First-principles data

Within DFT (LDA), Al5NiCuRu3 (Pm) (remark: doubtful: it includes the strain energy of another functional's geometry) is found to have a ΔE_mix vs. P2/m Ru3Ni2Al5 and P2/m Ru3Cu2Al5 of -2.892 meV per atom.